## C8H12NO5PS2 [P2_1/m]
r2SCAN+rVV10 results
electron effective mass along a direction 7° from [10−1]: 8.0 m_0
me*[010]: 11 m_0

## Sr2BN2Cl [Pnma]
r2SCAN meta-GGA results
me*[010]: 0.38 m_0
effective mass of electrons along the crystallographic a axis: 0.45 m_0
electron mass parallel to the c-axis: 0.48 m_0

## SrNb2O6 (strontium metaniobate) [P6_3/mcm]
r2SCAN meta-GGA results
in-plane (ab) electron effective mass: 4.0 m_0
electron mass parallel to the c-axis: 4.1 m_0

## Li4FeVTe2O12 [P1]
r2SCAN+U results
electron effective mass along a direction 6° from [1−10]: 2.0 m_0
electron effective mass along a direction 3° from [110]: 2.6 m_0
me* (⊥ ab): 14 m_0

## AuInZrS3 [Cmcm]
r2SCAN meta-GGA results
effective mass of electrons along the crystallographic a axis: 0.18 m_0
me*[010]: 0.38 m_0
electron mass parallel to the c-axis: 0.52 m_0

## RbPdScCl6 [P312]
r2SCAN+rVV10 results
in-plane (ab) electron effective mass: 8.8 m_0
electron mass parallel to the c-axis: 18 m_0

## Sc(NH3)2Br3 [P-1]
r2SCAN+rVV10 results
electron effective mass at 3° from the a axis: 2.0 m_0
electron effective mass at 16° from the normal to the ac plane: 6.1 m_0

## CsLiIn2Br8 [R32]
r2SCAN+rVV10 results
in-plane (ab) electron effective mass: 0.45 m_0
electron mass parallel to the c-axis: 0.67 m_0